[transition-state theory on r2SCAN+rVV10] W(110) (clean surface), reaction Hf(NO3)4 → HfN4O12* (with its ring open) at a full inhibitor layer of aniline (bound by aniline → C6H6N* + ½ H2; 2.7 per nm²), 10 Pa gas pressure, 1.48 nm² cell (remark: not checked against measurements; from a constrained structure, not a true saddle; the adsorbed precursor is ionized, so this holds only at about one per cell; the inhibitors move aside, over an unknown barrier; with estimated vibrations): log10 of the site-normalized net reaction rate in s⁻¹ at 150 °C, with competing channels neglected = 4.1, log10 of the site-normalized net reaction rate in s⁻¹ at 250 °C, with competing channels neglected = 4.0, log10 of the site-normalized net reaction rate in s⁻¹ at 350 °C, with competing channels neglected = 4.0
[rev-vdW-DF2//r2SCAN+rVV10] Ru(0001) (clean surface), reaction [C6H17N2Si]* + HfCp2Me2 → Me* + [C6H17N2Si]Hf(C5H5)2Me* (HfCp2Me2 = bis(cyclopentadienyl)dimethylhafnium) at a full inhibitor layer of bis(dimethylamino)dimethylsilane (bound by SiMe2(NMe2)2 → SiC6H17N2* + ½ H2; 1.9 per nm²), simulation cell cross-section 1.57 nm² (remark: not checked against measurements): energy of the adsorbed products relative to the separated reactants = 0.33 eV
[transition-state theory on rev-vdW-DF2//r2SCAN+rVV10] bare Cu(111), tricarbonyl(trimethylenemethane)ruthenium adsorbed on a full inhibitor layer of (dimethylamino)dimethyl(octyl)silane (bound by SiMe2(nOct)(NMe2) → SiC12H28N* + ½ H2; 1.3 per nm²), 1.48 nm² cell, gas at 10 Pa (remark: not checked against measurements; with estimated vibrations): base-10 logarithm of the equilibrium fractional coverage of the intact adsorbate at 250 °C, without reactions = -9.6
[rev-vdW-DF2//r2SCAN+rVV10] Ta(110) (clean surface), reaction HfCl4 → HfCl3* + Cl* at a full inhibitor layer of aniline (bound by aniline → C6H6N* + ½ H2; 2.4 per nm²), less one molecule per cell,, simulation cell cross-section 1.23 nm² (remark: not checked against measurements): ETS relative to the separated reactants = -2.41 eV, ΔE‡ (from the adsorbed state) = 0.53 eV, shift of the transition-state energy by the inhibitor, inhibited less uninhibited surface, each at its best site = 0.42 eV, energy of the adsorbed products relative to the separated reactants = -2.42 eV
[transition-state theory on HSE06-D3(BJ)//r2SCAN+rVV10] (101) surface of α-cristobalite SiO2 with 4.9 single Si-OH groups per nm², reaction O-H* + RuCp2 → O-Ru(C5H5)* + CpH (RuCp2 = bis(cyclopentadienyl)ruthenium), 10 Pa gas pressure, 1.63 nm² cell (remark: r2SCAN+rVV10 missed its lab check on sticking probabilities; the product can fall back, so it assumes a further step that takes 1 s): log10 of the site-normalized net reaction rate in s⁻¹ at 150 °C, with competing channels neglected = -20.8, log10 of the site-normalized net reaction rate in s⁻¹ at 250 °C, with competing channels neglected = -15.9, log10 of the site-normalized net reaction rate in s⁻¹ at 350 °C, with competing channels neglected = -12.5, log10 of the site-normalized net reaction rate in s⁻¹ at 450 °C, with competing channels neglected = -10.1
[transition-state theory on r2SCAN+rVV10] a-MoO3 with 4.1 OH/nm² (Mo native oxide model), reaction C2H5O* + H2 → EtOH + H* at a full inhibitor layer of ethanol (bound by EtOH + OH* → C2H5O* + H2O; 3.4 per nm²), 10 Pa gas pressure, 1.46 nm² cell (remark: this method missed its lab check on layers' densities and losses; one patch of a glass that a learned potential made): Arrhenius activation energy at 250 °C, relative to the adsorbed state = 1.52 eV, base-10 logarithm of the Arrhenius A factor for reaction from the adsorbed precursor state in s⁻¹ at 250 °C = 10.9, log k (base 10, k in s⁻¹) for the surface reaction from the adsorbed state at 250 °C = -3.8, log kb (base 10, backward reaction, s⁻¹) at 250 °C = 12.9, log10 of the reaction probability per impingement at T = 250 °C = -17.1
[transition-state theory on HSE06-D3(BJ)//r2SCAN+rVV10] amorphous WO3 with 4.1 OH/nm² (native-oxide model for W) after O-H* + MoOF4 → O-MoOF3* + HF, H2 adsorbed, 10 Pa gas pressure, 1.46 nm² cell (remark: not checked against measurements; one patch of a glass that a learned potential made; the precursor's own reaction is doubtful): base-10 logarithm of the equilibrium fractional coverage of the intact adsorbate at 250 °C, without reactions = -7.8
[r2SCAN+rVV10] bare TaN(100), cubic phase, distorted, reaction [C4H9O3P]H* + HfCl4 → [C4H9O3P]HfCl3* + HCl at a full inhibitor layer of butylphosphonic acid (bound by BuPO3H2 → PC4H10O3* + ½ H2; 5.2 per nm²), less one molecule per cell,, simulation cell cross-section 1.54 nm² (remark: not checked against measurements; from a constrained structure, not a true saddle; its electronic state is in doubt; the ideal slab's distortion is peculiar to this cell; the reference layer relaxed to a lower form): ETS relative to the separated reactants = 1.37 eV, ΔE‡ (from the adsorbed state) = 1.89 eV
[transition-state theory on HSE06-D3(BJ)//r2SCAN+rVV10] amorphous HfO2 with 6.7 OH per nm², reaction O-H* + InMe3 → O-InMe2* + CH4 (InMe3 = trimethylindium) at a full inhibitor layer of butanethiol (bound by BuSH + OH* → C4H9S* + H2O; 3.3 per nm²), 1.19 nm² cell, gas at 10 Pa (remark: not checked against measurements; one patch of a glass that a learned potential made; with estimated vibrations): Arrhenius activation energy at 250 °C, relative to the adsorbed state = 0.72 eV, log k (base 10, k in s⁻¹) for the surface reaction from the adsorbed state at 250 °C = 6.3, log kb (base 10, backward reaction, s⁻¹) at 250 °C = -6.5, Ea,des of the gaseous product at 250 °C (Arrhenius) = 0.04 eV, log10[k_des(product) (s⁻¹)] at 250 °C = 12.5, log10 of the reaction probability per impingement at T = 250 °C = -3.7
[r2SCAN+rVV10] w-CoO(0001) with a bridging OH density of 5.7 × 10¹⁴ cm⁻² (Co native oxide model), reaction O-H* + Ru(cymene)(chd) → O-Ru(cymene)(chd·H)* (Ru(cymene)(chd) = (1,3-cyclohexadiene)(p-cymene)ruthenium), simulation cell cross-section 1.40 nm² (remark: not checked against measurements): energy of the adsorbed products relative to the separated reactants = -0.95 eV
[transition-state theory on r2SCAN+rVV10] Pt(111) (clean surface), reaction Ru(tmm)(CO)3 → C7H5O3Ru* + H* (by C-H scission; Ru(tmm)(CO)3 = tricarbonyl(trimethylenemethane)ruthenium) at a full inhibitor layer of 3-hexyne (bound by hexyne → C6H9* + ½ H2; 3.0 per nm²), 10 Pa gas pressure, 1.67 nm² cell (remark: not checked against measurements; an unconfirmed saddle; with estimated vibrations): Arrhenius activation energy at 250 °C, relative to the adsorbed state = 2.71 eV, base-10 logarithm of the Arrhenius A factor for reaction from the adsorbed precursor state in s⁻¹ at 250 °C = 11.8, log k (base 10, k in s⁻¹) for the surface reaction from the adsorbed state at 250 °C = -14.3, log kb (base 10, backward reaction, s⁻¹) at 250 °C = 6.0, log10 of the reaction probability per impingement at T = 250 °C = -26.7
[RPBE//r2SCAN+rVV10] Mo(110) (clean surface), reaction C3H9Si* → CH3* + C2H6Si* at a full inhibitor layer of (diethylamino)trimethylsilane (bound by SiMe3(NEt2) → C4H10N* + SiC3H9*; 1.3 per nm²), simulation cell cross-section 1.54 nm² (remark: r2SCAN+rVV10 missed its lab check on layers' densities and losses): reaction barrier = 0.51 eV
[transition-state theory on r2SCAN+rVV10] amorphous Si3N4 with 4.3 NH2 and 4.3 NH per nm², carrying the product of CoCp(CO)2 → Co(C5H5)(CO)* + CO, H2 adsorbed, 10 Pa gas pressure, 1.16 nm² cell (remark: not checked against measurements; one patch of a glass that a learned potential made; the precursor's own reaction is doubtful; the slab has a lower form): base-10 logarithm of the equilibrium fractional coverage of the intact adsorbate at 250 °C, without reactions = -8.1
[optB88-vdW//r2SCAN+rVV10] bare (100) face of TiN, inhibitor layer of 2,2,6,6-tetramethyl-3,5-heptanedione (enol) (bound by Hthd → C11H19O2* + ½ H2), simulation cell cross-section 1.78 nm² (remark: r2SCAN+rVV10 missed its lab check on layers' densities and losses): saturation coverage θ_sat (filled until no sites remain or further molecules gain over 1.5 eV less than the first) = 1.7 molecules per nm²
[optB88-vdW//r2SCAN+rVV10] Si(100)-2×1 fully covered by H–Si–Si–OH dimers with the same orientation along the row, reaction O-H* + HfCp(NMe2)3 → O-Hf(NMe2)3* + CpH (HfCp(NMe2)3 = (cyclopentadienyl)tris(dimethylamido)hafnium), simulation cell cross-section 1.18 nm² (remark: not checked against measurements): energy of the adsorbed products relative to the separated reactants = -0.96 eV, energy of the separated products relative to the separated reactants = -0.92 eV, overall energy change from isolated reactants to isolated products (with annealing of the surface) = -1.01 eV, gaseous product desorption energy = 0.05 eV
[transition-state theory on ωB97M-V//r2SCAN+rVV10] hexagonal La2O3(0001) surface with a hydroxyl density of 10.0 OH/nm², reaction MoCl5 → MoCl4* + Cl*, 10 Pa gas pressure, 1.20 nm² cell (remark: r2SCAN+rVV10 missed its lab check on sticking probabilities; a higher saddle may lie on the way; a lower path may exist; includes a rearrangement of the surface; other bonds change too; the slab has a lower form; the surface has many forms, and lower ones may exist): Arrhenius activation energy at 250 °C, relative to the adsorbed state = 0.29 eV, log k (base 10, k in s⁻¹) for the surface reaction from the adsorbed state at 250 °C = 10.5, base-10 logarithm of the per-site forward rate in s⁻¹ at 250 °C, assuming no reverse reaction = 4.1
[rev-vdW-DF2//r2SCAN+rVV10] hydroxylated monoclinic ZrO2(-111), with 4.5 bridging OH per nm², carrying the product of O-H* + Ru(dmpd)2 → O-Ru(dmpd)* + Hdmpd, H2 adsorbed, simulation cell cross-section 1.33 nm² (remark: not checked against measurements; includes a rearrangement of the surface; the precursor's own reaction is doubtful): molecular E_ads, negative for exothermic adsorption = -0.34 eV